- K2NaInBi2 [Ibam]: r²SCAN+rVV10 shear modulus G 10 GPa, modulus of elasticity 26 GPa
- anti-CdI2-type CTa$_2$: DFT (r2SCAN) shear modulus G 149 GPa, modulus of elasticity 378 GPa
- Bi$_6$HfTe$_2$ [P-3m1]: r²SCAN+rVV10 shear modulus G 15 GPa, modulus of elasticity 39 GPa
- ordered Sn$_{0.5}$Ge$_{0.5}$C$_3$ [P6$_3$mc]: DFT (PBEsol) shear modulus G 10 GPa, modulus of elasticity 29 GPa
- TlNbI3Br2Cl [P1]: r²SCAN+rVV10 shear modulus G 5 GPa, modulus of elasticity 13 GPa
- CsCuPSe$_2$Te [P2$_1$/c]: DFT (r2SCAN) shear modulus G 9 GPa, modulus of elasticity 22 GPa
- Al$_2$O$_{12}$Si$_3$Sr$_3$ [Ia-3d]: DFT (r2SCAN) shear modulus G 96 GPa, modulus of elasticity 240 GPa
- Cs$_2$Cu$_3$F$_{12}$Sn [P2$_1$/c]: DFT (r2SCAN) shear modulus G 19 GPa, modulus of elasticity 47 GPa
- ordered Mg$_{0.125}$Cd$_{0.875}$Te [F-43m]: r²SCAN+rVV10 shear modulus G 13 GPa, modulus of elasticity 37 GPa
- InMg$_2$ [P-62m]: DFT (r2SCAN) shear modulus G 18 GPa, modulus of elasticity 48 GPa
- Cs$_2$HgSiTe$_4$ [Fddd]: r²SCAN+rVV10 shear modulus G 6 GPa, modulus of elasticity 16 GPa
- stannite Ag$_2$GeS$_4$Zn: DFT (r2SCAN) shear modulus G 21 GPa, modulus of elasticity 56 GPa
- HfO$_4$Sn [P2$_1$2$_1$2]: DFT (r2SCAN) shear modulus G 82 GPa, modulus of elasticity 214 GPa
- Y3Pd7Au2 [Cmmm]: DFT (r2SCAN) shear modulus G 62 GPa, modulus of elasticity 162 GPa
- TiTaRe2 [P3m1]: DFT (r2SCAN) shear modulus G 65 GPa, modulus of elasticity 181 GPa
- AuIrRa$_6$ [R3]: DFT (r2SCAN) shear modulus G 5 GPa, modulus of elasticity 13 GPa
- (NO)(PF6) [Cc]: r²SCAN+rVV10 shear modulus G 8 GPa, modulus of elasticity 23 GPa
- F$_6$Hg$_2$OSb [Fd-3m]: r²SCAN+rVV10 shear modulus G 20 GPa, modulus of elasticity 54 GPa
- AlBe$_3$CuO$_5$ [R3m]: DFT (r2SCAN) shear modulus G 126 GPa, modulus of elasticity 314 GPa
- As$_2$SSe$_2$ [R-3m]: r²SCAN+rVV10 shear modulus G 27 GPa, modulus of elasticity 66 GPa
- Mg$_3$MoO$_6$ [R-3]: DFT (r2SCAN) shear modulus G 72 GPa, modulus of elasticity 185 GPa
- CdCu$_5$Se$_4$Sn$_2$Te$_4$ [P-42m]: DFT (PBEsol) shear modulus G 19 GPa, modulus of elasticity 52 GPa
- Ca$_6$Mg$_2$O [Fm-3m]: DFT (r2SCAN) shear modulus G 14 GPa, modulus of elasticity 37 GPa
- Cu$_4$LaP$_3$ [P4/nmm]: DFT (r2SCAN) shear modulus G 59 GPa, modulus of elasticity 151 GPa
- Sc3ZrC3O [Pm-3m]: DFT (r2SCAN) shear modulus G 139 GPa, modulus of elasticity 335 GPa
- Cu2Ta4O11 [C2/c]: r²SCAN+U shear modulus G 48.4 GPa, modulus of elasticity 134 GPa
- Cs2CdSiO4 [C2221]: r²SCAN+rVV10 shear modulus G 26 GPa, modulus of elasticity 68 GPa
- Ca$_3$Gd$_4$NaNbO$_{28}$Ta$_4$Ti$_3$ [P1]: DFT (r2SCAN) shear modulus G 101 GPa, modulus of elasticity 253 GPa
- Li16Hf8WMo7O48 [P1]: r²SCAN+U shear modulus G 76 GPa, modulus of elasticity 187 GPa
- Zn2GeP2Se [I-4m2]: DFT (r2SCAN) shear modulus G 44 GPa, modulus of elasticity 110 GPa
- F$_2$OS [Cm]: r²SCAN+rVV10 shear modulus G 5 GPa, modulus of elasticity 14 GPa
- ScSe$_3$Y [Pnma]: DFT (PBEsol) shear modulus G 32 GPa, modulus of elasticity 83 GPa